MgO (Fm-3m), vacancy of Mg, charge -1, spin 1/2, about C4v symmetry, nucleus: Mg with 6 O at 2.01 to 2.22 Å, 2.22 Å from the atom with the most spin / PBEsol on HSE06 geometries (remark: HSE06, which gave the structure, may spread the hole too far; the isotropic part lacks core polarization) / A<sub>iso</sub>(²⁵Mg): 2.52 MHz / magnesium-25 anisotropic HFCC b defined by A∥ = a<sub>iso</sub> + 2b: -0.51 MHz
gaseous Ge(SMe)3, name: tris(methanethiolato)germanium / ωB97M-V//ωB97X-D3(BJ) (remark: not checked against measurements) / adiabatic ionization energy (AIE): 6.26 eV
gaseous InMe2(StBu) / PBE0-D3(BJ) / dipole moment: 1.96 D / E(HOMO): -6.52 eV / calculated HOMO-LUMO energy gap: 5.65 eV / E<sub>ZPVE</sub>: 510.3 kJ mol⁻¹ / standard-state entropy at 298 K: 491 J/(mol K) / harmonic vibrational frequency of the most intense IR band: 745 cm-1
oxidation of the Si-Si bond in the silicon cluster model Si(OH)<sub>3</sub>-SiH<sub>3</sub> by H<sub>2</sub>O<sub>2</sub> in aqueous solution, reactants plus 3 explicit H2O, etchant conc. 1 M, multistep oxidative route / PBE0-D3(BJ)/SMD//B3LYP-D4 (remark: this method missed its lab check; in ωB97M-V/SMD it lies below a neighboring minimum, so is no barrier from that side) / free energy of TS1 (Si–O formation with H transfer) relative to the isolated reactants at 25 °C: 68.9 kJ mol⁻¹ / ΔG‡(TS2, H transfer) measured from the separated reactants at 25 °C: 60.1 kJ mol⁻¹
hydroxylated m-HfO<sub>2</sub>(001) at a bridging OH coverage of 7.6 nm⁻², surface Hf atom (bonded to 6 O, and to Cl of the adsorbate; 1.1 Å below the adsorbate-free surface's top heavy atom) beside the adsorbed product of the step O-H* + TaCl5 → O-TaCl4* + HCl, surface coverage 0.95 nm⁻² / r²SCAN ΔSCF on r²SCAN+rVV10 geometries (remark: its lab check passed, but had no case like this; its calibration, in a metal, may not carry over; the product may have lower forms; less sure for a transition metal in a compound) / Hf 4f7/2 XPS binding energy referred to the vacuum level of the surface before adsorption and calibrated to a single measured peak: 21.70 eV
adsorbed CH<sub>2</sub>C(O)O on Cu(111) / optB88-vdW//rev-vdW-DF2 (remark: the same calculation in rev-vdW-DF2 missed its lab check) / formation energy referenced to gas-phase CH<sub>4</sub>, H<sub>2</sub>O and H<sub>2</sub>: 2.95 eV
the reaction Co(iPr-dad)2(g) + Si2H6(g) → CoSi2(s) + 8/3 CH3CCH(g) + 2 CH3CN(g) + C2H4(g) + 2 HCN(g) + 23/3 H2(g), iPr-dad: 1,4-diisopropyl-1,4-diazabutadiene / ωB97M-V with measured sublimation enthalpies and rev-vdW-DF2's formation energy of the solid (remark: this method missed its lab check) / 298 K reaction enthalpy: 8.49 eV
α-cristobalite SiO2(101) with 4.9 F per nm², reaction Si* + F* + Si(CH3)3(OCH3)(g) → Si(OCH3)* + SiF(CH3)3(g) at a top Si atom (originally bonded to 3 O and 1 F), 1.63 nm² cell / r²SCAN+rVV10 (remark: not checked against measurements) / ΔE<sub>rxn</sub> for the ligand-uptake step: -0.27 eV
an isolated pair of neutral F and Br atoms, lowest electronic state found, classical scattering by the repulsive part of the potential, F striking Br at rest, by laboratory energy / scalar-relativistic r²SCAN (remark: not checked against measurements) / stopping cross section due to elastic nuclear collisions at 124 eV: 100 eV Å² / stopping cross section due to elastic nuclear collisions at 371 eV: 185 eV Å² / stopping cross section due to elastic nuclear collisions at 1238 eV: 297 eV Å² / stopping cross section due to elastic nuclear collisions at 3713 eV: 400 eV Å²
isolated F⁰–In⁰ atom pair, lowest state found, classical two-body scattering using the repulsive portion of V(R), COM collision energy / scalar-relativistic ωB97M-V (remark: not checked against measurements) / σ<sub>MT</sub>(E = 100 eV): 3.20 Å² / σ<sub>MT</sub>(E = 300 eV): 1.88 Å² / σ<sub>MT</sub>(E = 1000 eV): 0.933 Å² / σ<sub>MT</sub>(E = 3000 eV): 0.433 Å²
gaseous CH2CN, name: cyanomethyl radical / r²SCAN-D4//ωB97X-D3(BJ) (remark: not checked against measurements) / vertical ionization potential: 10.46 eV / EA_v: 1.34 eV / vertical photodetachment energy of the anion: 1.46 eV
parallel bilayer of PtSe2 on HfSe2 midway between AbC AbC and AbC BcA stacking, stacking sequence read from the bottom up, capital letters denote anions, lattice-matched by strain / DFT (LDA) (remark: not checked against measurements) / energy difference ΔE from the AbC AbC configuration: 46.22 meV per unit cell / vertical distance between the nearest atomic planes of adjacent layers: 2.990 angstrom / Δφ (electrostatic potential in vacuum, above minus below): 4.0 mV
diamond-cubic Ge (Fd-3m), substitutional N (N<sub>Ge</sub>), at the measured lattice, charge 0, spin 1/2, about C3v symmetry, nucleus: Ge with 4 Ge at 2.44 to 2.49 Å, 2.49 Å from the atom with the most spin, mean of 6 alike / DD-PBE0 on HSE06 geometries (remark: probably depends on the cell's size; sensitive to the k-mesh) / atomic spin population (Voronoi partitioning): 0.018 electrons
polar orthorhombic (Pca21) ZrO2 with Si on 6.25% of the cation sites, clamped to the polar phase's (001) plane at -3% biaxial strain, in its own lowest orientation, one quasi-random Zr30Si2O64 cell / r²SCAN+rVV10 / crystal volume per cation-sublattice site: 33.71 Å3 / average in-plane stress (positive = tensile, negative = compressive): -2.6 GPa
In-Ga-Zn oxide (amorphous, 5:1:6 metal atomic ratio), O atom (of a hydroxyl; neighbours Ga at 2.05 Å (which has 5 O), Zn at 2.12 Å (5 O), In at 2.22 Å (5 O); H at 0.984 Å; 0.98 Å from the defect) at interstitial H (charge +1; as a hydroxyl; nearest metals Zn at 2.6 Å, Ga at 2.7 Å, Zn at 2.8 Å, Zn at 2.8 Å and In at 2.9 Å) / HSE06 on r²SCAN geometries (remark: such values missed their lab check; a learned potential made the glass) / ¹⁷O QCC (C_Q): -5.98 MHz / asymmetry parameter η of the electric field gradient tensor: 0.60
SiCl2I2 adsorbed on Si-terminated NiSi2(111) / rev-vdW-DF2 / Cl–Si bond length in the adsorbate: 2.05 angstrom / Si–I bond length in the adsorbate: 2.45 angstrom